First-principles data

m-hafnia, complex of Ta at the Hf position and Mg at the Hf position, charge -2, spin 1/2, about C1 symmetry, nucleus: O with 1 Ta at 1.98 Å, 1 Hf at 2.00 Å and 1 Mg at 2.04 Å, 1.98 Å from the atom with the most spin; r2SCAN on HSE06 geometries (remark: in a test radical the isotropic part was over 25% off the all-electron value); ¹⁷O Fermi contact term: 1.48 MHz; anisotropic ¹⁷O hyperfine coupling constant b (A∥ = a + 2b): -1.64 MHz
rhombohedral Bi3SbTe6 in R-3m, B interstitial, chemically ordered alloy; HSE06 + a hydrogenic model with r2SCAN's band mass (remark: a lower state may be missing; spin-orbit coupling matters here, and is left out; this method missed its lab check); donor level (+/0) above Ev: 0.72 eV; donor level (+/0) below Ec: 0.00 eV
Ag at the coincidence interface of Ir(111) with Si-terminated 3C-SiC(111), one solute atom per 0.77 nm², matched at 4:3 surface cells, rotated by 30°, SiC strained by 1.9% and 1.9%; PBEsol (remark: the same calculation in r2SCAN missed its lab check; an idealized interface, with no sites tried inside the SiC; the conductor would break within itself first); change in ideal work of separation per segregant atom, Rice-Wang thermodynamic model, segregant on the Ir fracture surface (negative if embrittling): -0.45 eV
oxidation of SiH2(SiH3)-H at its Si-H bond by H2O2 with added NH3 in aqueous solution (cluster model of Si), 3 more explicit waters, c(etchant) = 1 mol/L, etchant preassembled, oxidation in multiple steps; PBE0-D3(BJ)/SMD//B3LYP-D4 (remark: this method missed its lab check); ΔG of the reactant complex vs. separated reactants (25 °C): 27.2 kJ mol⁻¹; Gibbs free energy of the first transition state (Si-O bond formation) relative to the separated reactants at 25 °C: 64.5 kJ mol⁻¹; ΔGIM relative to the sum of the isolated reactants (adduct intermediate, T = 25 °C): 58.7 kJ mol⁻¹; free energy of the second transition state (formation of the H-O bond with cleavage of the Si-H and O-O bonds) with respect to the isolated reactants at 25 °C: 96.3 kJ mol⁻¹; product-complex free energy at 25 °C, referenced to the free reactants: -390.5 kJ mol⁻¹
a shorted capacitor of tetragonal (P4mm) PbTiO3 (001) between Au(001) electrodes, 17 cation planes thick, ending in TiO2, fcc Au strained to fit the film, abrupt single-domain model; r2SCAN+rVV10 (remark: not checked against measurements; the electrode is strained by up to 5.7%; a band edge is near the Fermi level in r2SCAN+rVV10, so carriers may spill into the film); polarisation along the film normal at mid-thickness as a proportion of its bulk value: 82 %
monoclinic IGZO in P2/m, complex of the Zn vacancy and a Ga-on-Zn antisite, cation-ordered structure, total magnetic moment 1 μB for q = +2 and 0 μB for q = +1; HSE06 + one-dimensional multiphonon theory (remark: one charge is never the lowest (negative U); other routes probably dominate; such values missed their lab check badly, and real capture can be far faster); electron capture cross section by direct multiphonon emission at 300 K for the defect in charge state +2: 5.7e-15 cm²; electron capture cross section by direct multiphonon emission at 150 K for the defect in charge state +2: 9.2e-15 cm²; electron capture cross section by direct multiphonon emission at 450 K for the defect in charge state +2: 4.2e-15 cm²; electron capture coefficient Cn at 300 K by direct multiphonon capture, initial charge state +2: 1.3e-07 cm³/s; activation energy of the electron capture cross-section near 300 K, charge state +2: -0.02 eV
zinc-blende gallium arsenide, complex of a Ga-on-As antisite and an As-on-Ga antisite, charge +1, spin 1/2, about Cs symmetry, nucleus: As with 4 Ga at 2.45 to 2.46 Å, 8.0 Å from the atom with the most spin, mean of 2 alike; HSE06 (remark: probably depends on the cell's size; sensitive to the k-mesh; rough, as it's sensitive to the k-mesh); arsenic-75 quadrupolar coupling constant CQ: -7.69 MHz; electric field gradient asymmetry parameter: 0.67
wz-AlN:Mg,Zr with 8.33% Mg and 8.33% Zr as percentages of all cation sites, (0001) layer, +1% biaxial strain, one quasi-random Al40Mg4Zr4N48 structure, lowest polarization-inversion path found with no constraint on the path, 48 formula units; r2SCAN+rVV10; cell volume per cation at the saddle point: 22.20 Å³; saddle-point c/a ratio: 1.556; theoretical Eg (at the transition state): 2.68 eV
aqueous-phase Si–Si bond scission by water (aided by H3PO4) in the Si(OH)3-SiH3 cluster model of Si, 3 added explicit waters, c(etchant) = 1 mol/L, along the associative path; r2SCAN-D4/SMD//B3LYP-D4 (remark: this method missed its lab check); ΔGIM relative to the sum of the isolated reactants (adduct intermediate, T = 25 °C): 58.7 kJ mol⁻¹
reaction of Si(OH)3-OH with H3PO4 in water that breaks the Si-O bond, 2 added explicit waters, c(etchant) = 1 mol/L, along the associative path; ωB97M-V/SMD//B3LYP-D4 (remark: this method missed its lab check); ΔE_elec of the product complex vs. separated reactants: -51.0 kJ mol⁻¹
elementary step PH3* → PH2* + H* on the Al/Cu-terminated θ-CuAl2(101) surface; rev-vdW-DF2 (remark: this method missed its lab check); reaction barrier measured from the adsorbed reactant: 0.72 eV; transition-state level on the energy profile, with the gas-phase reactant as zero: 0.11 eV
one Mg adatom at the A step of Al(111), the step with a square microfacet; PBEsol (remark: the same calculation in r2SCAN+rVV10 missed its lab check on barriers); Ed on the upper terrace (hop mechanism): 0.016 eV; step-edge diffusion barrier (hopping along the step's foot): 0.195 eV; E_hop for descent over the step (from the upper edge): 0.222 eV; step-edge (Ehrlich–Schwoebel) barrier for interlayer hopping, descent saddle minus terrace saddle: 0.184 eV; activation energy for step descent via the exchange mechanism, starting at the upper edge: 0.110 eV; Ehrlich–Schwoebel barrier for exchange (step-descent saddle energy minus terrace saddle energy): 0.073 eV
ZrB2 in P6/mmm, Ta migration by the interstitial mechanism; r²SCAN; Bader atomic charge of tantalum in the transition-state configuration: 0.39 e; magnetic moment of Ta at the transition state: 0 μ_B; transition-state relaxation volume: 31.4 Å³; minimum Ta-B distance at the transition state: 2.10 Å; minimum Ta-Zr distance at the transition state: 2.60 Å
P21/c HfO2 with 12.5% of the cations replaced by Al, charge-balanced by O vacancies at 3.12% site concentration, on a (001) polar-phase template at 0% epitaxial strain, in its own energetically favored orientation, one Hf28Al4O62 quasirandom configuration; LDA (remark: not checked against measurements; a more distorted form of the stress-free polar phase is lower); relative energy with respect to the ferroelectric Pca2_1 film: -59.8 meV per formula unit
β-silicon nitride, Re at the Si position, charge +2, spin 1/2, about Cs symmetry, nucleus: N with 2 Si at 1.79 Å and 1 Re at 1.87 Å, 1.87 Å from the atom with the most spin; r2SCAN on HSE06 geometries; ¹⁴N nuclear quadrupole coupling constant: -1.56 MHz; Voronoi spin population of the atom: 0.162 electrons
polar orthorhombic (Pca21) HfO2 with Y on 6.25% of the cation sites and compensating vacancies on 1.56% of the O sites, (001) film at +2% biaxial strain, one quasi-random Hf30Y2O63 cell, uniform polarization reversal through the tetragonal structure; HSE06 on r2SCAN+rVV10 geometries (remark: not checked against measurements; the tetragonal structure is no minimum here, so the path may pass by others); activation barrier for ferroelectric switching: 50.1 meV per formula unit
the reaction BH3* → BH2* + H* on Ir(111) precovered with 1.9 hfac per nm², 1.61 nm² cell, hfac: hexafluoroacetylacetonate; RPBE//rev-vdW-DF2 (remark: not checked against measurements); reaction energy for separately adsorbed reactants and products: 0.07 eV
post-reaction complex of the ligand exchange SiBr3CH3 + Al(CH3)3 → SiBr2(CH3)2 + Al(CH3)2Br in the gas phase, singlet state; PBE0-D3(BJ)//ωB97X-D3(BJ) (remark: not checked against measurements); 298 K enthalpy referenced to the isolated reactants: -141.8 kJ mol⁻¹
A-type lanthana, C at the La position, N↑ − N↓ equivalent to 1 μB at q = -4 and 0 μB at q = -5; r²SCAN (remark: the same atoms are lower as another defect; an unsure charge correction; such energies were too low in their lab check); optical ionization energy (vertical) for electron detrapping from charge -5: 1.53 eV
rutile TiO2 in P42/mnm, Mn on Ti's site, charge +1, spin 2, about C1 symmetry, nucleus: Ti with 6 O at 1.81 to 2.19 Å, 3.82 Å from the atom with the most spin, mean of 2 alike; r2SCAN on HSE06 geometries (remark: a lower, rearranged state exists); Voronoi spin population of the atom: -0.015 electrons
AlH3(N(CH3)3) adsorbed on Al-terminated Al3Ti(110) precovered with 3.6 N(CH3)2 per nm², 1.4 nm² of surface per periodic cell; rev-vdW-DF2 (remark: this method missed its lab check on clean surfaces; an adsorbed state may be short-lived; it may split as it lands); ΔE_ads (negative for stable adsorption): -0.53 eV
Ru(CH3C(CH)C(CH2)CH3)(CO)3* → Ru(CO)3* + CH3C(CH)C(CH2)CH3* on Ru(0001); harmonic transition-state theory on optB88-vdW//rev-vdW-DF2 (remark: the same calculation in rev-vdW-DF2 missed its lab check on barriers; a ligand is bound by another atom than usual); log10 of the reverse rate coefficient in s⁻¹ per surface site at 300 °C, for unit coverages of the reacting species: 8.8
•In≡P2O dangling bond with an added Cl, near the HfO2/InP(001) interface with In termination, bottom cation-terminated (001) InP/HfO2 interface #2, site 1.0 Å into InP; TASK (remark: one site in one model; shallow levels aren't counted; a lower structure may be missing; the passivant also bonds to other atoms); preferred charge state in the p-type limit (Fermi level at the InP VBM): 2 e; lowest-energy charge state with the Fermi level at the InP CBM: 0.00 e
zinc-blende SiGe, Ag at the Si position, an ordered alloy, charge 0, spin 1/2, about Cs symmetry, nucleus: Si with 4 Ge at 2.37 to 2.41 Å, 2.37 Å from the atom with the most spin, mean of 2 alike; r2SCAN on HSE06 geometries (remark: not the lowest state that a search found; not HSE06's ground state; may be spin-contaminated; sensitive to the k-mesh); Voronoi spin population of the atom: 0.034 electrons